DFT results

- unsupported 5-cation-layer (111) slab cleaved from ferroelectric o-HfO<sub>2</sub> (Pca21), bulk P along [001], 1 surface oxygen per face per 45 Å² cell replaced, each by 2 fluorine atoms: r2SCAN+rVV10 (remark: not checked against measurements) ΔE<sub>bulk</sub> of the parent phase relative to the m-phase (P21/c) 44.8 meV per cation, vacuum level of the positively polarized surface relative to the negatively polarized surface -2.34 eV, ionization energy shift with respect to the bare film (referenced to the bulk band edge, average of both faces) 0.57 eV
- free-standing ZrO<sub>2</sub> slab (parent phase: non-polar orthorhombic Pbcn, orientation: (101), cation layers: 7), hkl relative to a 5.0 Å × 5.6 Å × 5.2 Å cell, unpassivated: HSE06 on r2SCAN+rVV10 geometries (remark: not checked against measurements) ΔE<sub>bulk</sub> of the parent phase relative to the m-phase (P21/c) 112.1 meV per cation
- a free-standing (011) film of 8 cation layers cut from polar orthorhombic (Pca21) Hf0.5Zr0.5O2, polar axis c, Hf and Zr in alternate planes, 1×2 cell, with 1 × (OH⁻ added on the positive face and H⁺ added on the negative face) per 75 Å² cell: PBEsol on r2SCAN+rVV10 geometries (remark: not checked against measurements) ΔE<sub>bulk</sub> of the parent phase relative to the m-phase (P21/c) 55.2 meV per cation